r2SCAN predicts that Zr₃SbO₈ (P1) has a ρ_calc of 5.94 g/cc, a formation energy with respect to competing phases of 31 meV/atom and an atomization energy per atom of 6.68 eV atom⁻¹.

r2SCAN predicts that Cd₄Al₆O₁₃ (R-3) has a ρ_calc of 4.91 g/cc, a formation energy with respect to competing phases of 79 meV/atom and an atomization energy per atom of 5.24 eV atom⁻¹.

Experimentally, MgTi2O5 (Cmcm) has a density of 3.66 g/cm³. r2SCAN gives karrooite (MgTi₂O₅) a ρ_calc of 3.67 g/cc, a formation energy with respect to competing phases of -2 meV/atom and an atomization energy per atom of 6.43 eV atom⁻¹.

r2SCAN+rVV10 predicts that PtSeO3 (C2/m) has a ρ_calc of 7.58 g/cc, a formation energy with respect to competing phases of 145 meV/atom and an atomization energy per atom of 4.03 eV atom⁻¹.

r2SCAN gives Co₃Ge₂ (R-3m) a ρ_calc of 8.24 g/cc, a formation energy with respect to competing phases of 59 meV/atom, an atomization energy per atom of 4.41 eV atom⁻¹ and a total DOS at the Fermi energy of 0.38 per eV per atom.

r2SCAN predicts that Nb₁₂InPbSi₄C₆ (P-6) has a ρ_calc of 7.64 g/cc, a formation energy with respect to competing phases of 124 meV/atom, an atomization energy per atom of 6.64 eV atom⁻¹ and a total DOS at the Fermi energy of 0.41 per eV per atom.

In experiments on LiTaO3 (trigonal, R3c), the density is 7.45 g/cm³ (single crystal, 298 K). r2SCAN gives LiTaO₃ (Pnma) a ρ_calc of 7.72 g/cc, a formation energy with respect to competing phases of 111 meV/atom and an atomization energy per atom of 6.45 eV atom⁻¹.

r2SCAN predicts that Pd₂Se (I4/mmm) has a ρ_calc of 7.81 g/cc, an atomization energy per atom of 3.59 eV atom⁻¹ and a total DOS at the Fermi energy of 0.65 per eV per atom.

r2SCAN+rVV10 predicts that CsLiGa₂Te₂Se₂ (P2) has a ρ_calc of 4.36 g/cc, a formation energy with respect to competing phases of 111 meV/atom and an atomization energy per atom of 3.22 eV atom⁻¹.

r2SCAN+rVV10 gives NaTaSe₂ (R3m) a ρ_calc of 7.56 g/cc, a formation energy with respect to competing phases of 7 meV/atom and an atomization energy per atom of 4.82 eV atom⁻¹.

r2SCAN+rVV10 predicts that OsInGa₂ (P4₂/mnm) has a ρ_calc of 9.73 g/cc, a formation energy with respect to competing phases of 59 meV/atom, an atomization energy per atom of 4.47 eV atom⁻¹ and a total DOS at the Fermi energy of 0.01 per eV per atom.

Experimentally, TiO2 (rutile, P42/mnm) has a cohesive energy of 6.63 eV per atom. Experimentally, TiO2 (tetragonal) has a density of 4.23 g/cm³ (298 K). r2SCAN gives TiO₂ (Pmmm) a ρ_calc of 3.98 g/cc, a formation energy with respect to competing phases of 66 meV/atom and an atomization energy per atom of 6.72 eV atom⁻¹.

r2SCAN gives La2SiO (R-3m) a ρ_calc of 5.80 g/cc, a formation energy with respect to competing phases of 262 meV/atom, an atomization energy per atom of 5.56 eV atom⁻¹ and a total DOS at the Fermi energy of 0.59 per eV per atom.

r2SCAN gives chalcopyrite GaAlAs₂ (I-42d) a ρ_calc of 4.48 g/cc, a formation energy with respect to competing phases of 4 meV/atom and an atomization energy per atom of 3.58 eV atom⁻¹.

r2SCAN predicts that Cs₃Cu₆Ti₂ReTe₄Se₈ (P1) has a ρ_calc of 4.78 g/cc, a formation energy with respect to competing phases of 69 meV/atom and an atomization energy per atom of 3.71 eV atom⁻¹.

r2SCAN gives Hf₁₂N₁₃ (R-3) a ρ_calc of 12.95 g/cc, a formation energy with respect to competing phases of 2 meV/atom, an atomization energy per atom of 7.45 eV atom⁻¹ and a total DOS at the Fermi energy of 0.23 per eV per atom.

r2SCAN gives KSn₂I₄Cl (Cmcm) a ρ_calc of 3.77 g/cc, a formation energy with respect to competing phases of 59 meV/atom and an atomization energy per atom of 2.61 eV atom⁻¹.

HSE06 gives Sc7ZrV7O29(CO3) (Cm) a ρ_calc of 3.83 g/cc.

r2SCAN+rVV10 gives InNbO₃ (R3m) a ρ_calc of 6.29 g/cc, a formation energy with respect to competing phases of 175 meV/atom and an atomization energy per atom of 5.81 eV atom⁻¹.

r2SCAN predicts that TbInSe₂ (R-3m) has a ρ_calc of 6.24 g/cc and a formation energy with respect to competing phases of 36 meV/atom.

r2SCAN predicts that LaMgGa (P-62m) has a ρ_calc of 5.03 g/cc, a formation energy with respect to competing phases of -45 meV/atom, an atomization energy per atom of 3.38 eV atom⁻¹ and a total DOS at the Fermi energy of 0.15 per eV per atom.

r2SCAN+rVV10 gives Cs2Pd3Te4 (Fmmm) a ρ_calc of 6.16 g/cc, a formation energy with respect to competing phases of -35 meV/atom and an atomization energy per atom of 3.50 eV atom⁻¹.

r2SCAN gives TaNbIr₅Zn₂ (C2/m) a ρ_calc of 17.05 g/cc, a formation energy with respect to competing phases of 84 meV/atom, an atomization energy per atom of 6.41 eV atom⁻¹ and a total DOS at the Fermi energy of 0.35 per eV per atom.

r2SCAN gives MgSc2SnN4 (I4/mmm) a ρ_calc of 5.31 g/cc, a formation energy with respect to competing phases of 89 meV/atom and an atomization energy per atom of 5.27 eV atom⁻¹.

r2SCAN gives CuZn14Ga3Al6TaV7N32 (P1) a ρ_calc of 5.35 g/cc, a formation energy with respect to competing phases of 27 meV/atom and an atomization energy per atom of 4.67 eV atom⁻¹.

Experimentally, BN (P63/mmc) has a density of 2.3 g/cm³ (hexagonal, theoretical full density) and a cohesive energy of 6.6 eV per atom (hexagonal). r2SCAN gives BN (P6₃/mmc) a ρ_calc of 2.21 g/cc and an atomization energy per atom of 6.87 eV atom⁻¹.

r2SCAN gives La7O7(O3)(O2)3 (Cm) a ρ_calc of 5.72 g/cc, a formation energy with respect to competing phases of 58 meV/atom and an atomization energy per atom of 5.98 eV atom⁻¹.

In experiments on BeAl2O4 (Pnma), the density is 3.76 g/cm³. r2SCAN gives BeAl2O4 (Fd-3m) a ρ_calc of 3.71 g/cc, a formation energy with respect to competing phases of 50 meV/atom and an atomization energy per atom of 6.37 eV atom⁻¹.

r2SCAN predicts that Ir3Ge7-type Mo₃Sb₇ has a ρ_calc of 8.51 g/cc, an atomization energy per atom of 3.47 eV atom⁻¹ and a total DOS at the Fermi energy of 0.899 per eV per atom.

r2SCAN predicts that BaSrScGaSnO₃ (Pbcm) has a ρ_calc of 5.46 g/cc, a formation energy with respect to competing phases of 55 meV/atom, an atomization energy per atom of 5.24 eV atom⁻¹ and a total DOS at the Fermi energy of 0.05 per eV per atom.

r2SCAN gives MgAl₂SiC₃ (P6₃mc) a ρ_calc of 3.07 g/cc, a formation energy with respect to competing phases of 76 meV/atom and an atomization energy per atom of 5.35 eV atom⁻¹.

r2SCAN+rVV10 predicts that CHP (R3m) has a ρ_calc of 2.18 g/cc, a formation energy with respect to competing phases of 192 meV/atom and an atomization energy per atom of 4.45 eV atom⁻¹.